Formula & Space group & Case & Functional & Remark & Result \\
\hline
BaP4Te2 & Pnma & Te monovacancy, site 4c at 0.44 0.25 0.44 & DFT-HSE06 & - & charge-state transition level (0/+1) referenced to the VBM 0.16 eV; charge-state transition level (0/+1) under the CBM 1.55 eV; charge-state transition level (-2/0) referenced to the VBM 1.42 eV; charge-state transition level (-2/0) under the CBM 0.28 eV \\
Mn2Se3S & Pm & - & r2SCAN+rVV10 & - & saturation magnetisation μ_0M_s 0.58 T; spin polarization P at the Fermi energy 82 % \\
CuAu-ordered CuInS2 & P-4m2 & H interstitial & DFT-HSE06 & - & charge-state transition level (0/+1) referenced to the VBM 1.18 eV; charge-state transition level (0/+1) under the CBM 0.01 eV \\
NaBS2O8 & P2/c & Si dopant on a B site & DFT-HSE06 & - & charge-state transition level (-1/+1) referenced to the VBM 4.73 eV; charge-state transition level (-1/+1) under the CBM 3.51 eV \\
La3CuSiS7 & P63 & Mg on La's site & r2SCAN with HSE06 band edges & further charges may be stable & free-to-bound emission linewidth at 300 K (electron capture in charge state 0) 0.34 eV \\
Be(H2PO2)2 & P41212 & H monovacancy, site 8b at 0.01 0.16 0.19, in equilibrium with the phases into which the crystal would decompose & r2SCAN+rVV10 with HSE06 band edges & - & defect formation energy ΔHD,q (q = +1, EF = EV) -2.11 eV; defect formation energy ΔHD,q (q = 0, EF = EV) 2.17 eV; defect formation energy ΔHD,q (q = -1, EF = EV) 5.89 eV \\
alpha-YSF & P4/nmm & Zr dopant on an Y site & r2SCAN with HSE06 band edges & further charges may be stable & charge-state transition level (0/+1) referenced to the VBM 2.17 eV; charge-state transition level (0/+1) under the CBM 0.11 eV \\
CaCu2F9 & P321 & (01-11) surface, ending in F over 3 F and, on the other side, ending in F over F and F & DFT-r2SCAN & The work function lies outside the usual range, so it may be wrong; The electron affinity lies outside the usual range, so it may be wrong & mean E_surf 0.34 J/m2; average tensile surface stress (τ11 + τ22)/2 0.0 N/m \\